First-principles data

PBEsol gives orthorhombic ordered Hf0.5Ti0.5Ge (#65) (biaxially strained by +0.75% in the (100) plane) a distance from Hf to its farthest first-shell neighbor of 3.105 Å and an out-of-plane strain normal to (100) of -0.643 %.

LDA gives monoclinic Zr6HfCN6 (#8) (biaxially strained by +0.75% in the (100) plane) a distance from Hf to its farthest first-shell neighbor of 2.284 Å and an out-of-plane strain normal to (100) of -0.420 %.